OH-terminated α-Al2O3(0001) with 15.3 bridging OH nm⁻², band of the O-H stretch of OH bonded to two Al (the higher in wavenumber of 2 such; 2 modes per cell) at the reacting site before the step O-H* + RuCp2 → O-Ru(C5H5)* + CpH, cell area 1.4 nm² | DFT-PBEsol | mean length of the bonds involved in the stretch: 0.968 angstrom
NiAl [Pm-3m], random substitution of aluminum by phosphorus, Al-site fraction 24%, overall site fraction 11.8/100, no phonons, direction-averaged | LDA + Kubo-Greenwood on PBEsol geometries (remark: many defects may have changed form on relaxing; not fully relaxed) | residual resistivity ρ_0: 67.2 uOhm cm | specific residual resistivity of the defects ρ_0/c: 5.7 μΩ cm per % of sites
reaction Al(acac)I2* → AlI2* + acac* on Al/Cu-terminated η2-CuAl(001) (axes b < c < a), acac: acetylacetonate | harmonic transition-state theory on optB88-vdW//rev-vdW-DF2 (remark: the same calculation in rev-vdW-DF2 missed its lab check on barriers) | log10 of the forward rate constant in s⁻¹ at 200 °C: 6.1 | log10 of the forward rate constant in s⁻¹ at 300 °C: 7.8 | log10 of the forward rate constant in s⁻¹ at 400 °C: 8.9 | log10 of the reverse rate coefficient in s⁻¹ per surface site at 300 °C, for unit coverages of the reacting species: 10.2 | reactive sticking coefficient at 300 °C (log10): 0.0
clean Si(100)-p(2×2) (buckled dimers) + 6.8 HBr/nm², recoil ejection of SiHBr2 from the surface, 3.642 eV center-of-mass recoil of SiHBr2 along the outward normal, with its Si atom 1.29 Å below the highest atom and 1 Si-Si bond to the substrate, cell area 1.18 nm², T = 0 K, one trajectory | r²SCAN molecular dynamics | vertical displacement of SiHBr2 at 27.19 fs: 0.510 angstrom | vertical displacement of SiHBr2 at 57.99 fs: 1.02 angstrom | vertical displacement of SiHBr2 at 95.39 fs: 1.52 angstrom | vertical displacement of SiHBr2 at 148.19 fs: 2.00 angstrom | vertical displacement of SiHBr2 at 297.79 fs: 2.50 angstrom
zinc-blende GeSi, point defect Cr_Si | DD-RSH-CAM (remark: may be too deep; unreliable, as a larger cell changes the relaxation energy greatly; this method missed its lab check on levels) | relaxation energy E_rel (hole capture, initial charge -1): 0.17 eV
pristine Mo(110) slab, band of the symmetric stretch of H bonded to Mo and Si (mixed with the antisymmetric stretch of H bonded to Mo and Si; 2 modes per cell) at the reacting site after the step SiH4 → SiH3* + H*, cell area 1.1 nm² | r²SCAN+rVV10 (remark: such values missed their lab check in r2SCAN+rVV10; the product may have lower forms) | min. harmonic freq. in the band: 1509 cm⁻¹ | highest harmonic normal-mode frequency within the band: 1515 cm⁻¹
interstitial H near the interface of SiO2 on Ge(001), 0.4 Å into the amorphous SiO2 from interface 2, bonded to 1 O at charge +1, bonded to 1 O at charge -1, Fermi level at the VBM of Ge, against H2 molecules | HISS (remark: one site in one model; not checked against measurements) | formation energy, charge state +1: -0.19 eV
H2* → 2 H* on the (10-12) facet of TaSi2, Si-terminated and precovered with 9.2 Cl per nm², surface cell area 1.53 nm² | optB88-vdW//rev-vdW-DF2 (remark: the same calculation in rev-vdW-DF2 missed its lab check on clean surfaces' barriers; the surface itself rearranges; the layer rearranges into a lower form than its reference; the layer has a lower arrangement that the search missed; counts from the reactant's rearranged layer; the top may be too high, as its layer is in a higher form than the reactant's; may include a further rebuilding of the surface; the layer is metastable; getting through the layer probably has a higher barrier) | reaction barrier measured from the adsorbed reactant: 0.57 eV
α-cristobalite SiO2(101) slab with single (Q3) silanols at a coverage of 4.9 nm⁻², C atom (bonded to 3 H and C; one of 3 alike) of intact adsorbed Al(OEt)3, coverage = 0.61/nm2 | PBEsol ΔSCF on r²SCAN+rVV10 geometries (remark: not checked against measurements) | core-level C 1s binding-energy shift (relative to C bonded to 3 H and C in gaseous Al(OEt)3): -0.46 eV
clean (110) surface of InAs, reaction CBr4(g) → CBr3* + Br* (dissociative adsorption; CBr3 goes to the In atom and Br to the As atom) at two bonded surface atoms (bare In and bare As), 1.57 nm² surface cell | RPBE//r²SCAN+rVV10 (remark: not checked against measurements; other bonds change too) | overall reaction energy, from the separated reactants to the product: 0.45 eV
IrO2 [P42/mnm], point defect Ti_Ir, rich limits from the elemental reference phases or the onset of spontaneous vacancy formation, neglecting secondary compound phases | RPBE on r²SCAN geometries (remark: not checked against measurements) | solution energy of Ti under Ir-rich conditions, relative to bulk Ti: -6.35 eV | solution energy of Ti under O-rich conditions, relative to bulk Ti: -8.18 eV
pristine iridium (111) substrate, C atom (in C7H9; bonded to 3 C, and to Ir of the surface) of the adsorbed product of the step Ru(EtCp)2 → Ru(EtCp)* + EtCp*, coverage = 0.98/nm2 | r²SCAN ΔSCF on r²SCAN+rVV10 geometries (remark: not checked against measurements; the product may have lower forms) | core-level C 1s binding-energy shift (relative to C bonded to 3 C and Ru in gaseous Ru(EtCp)2, after adding the adsorbate-free surface's work function): -0.05 eV | initial-state part of the C 1s shift (relative to C bonded to 3 C and Ru in gaseous Ru(EtCp)2, after adding the adsorbate-free surface's work function): 2.29 eV | final-state (screening) part of the C 1s shift (relative to C bonded to 3 C and Ru in gaseous Ru(EtCp)2, after adding the adsorbate-free surface's work function): -2.34 eV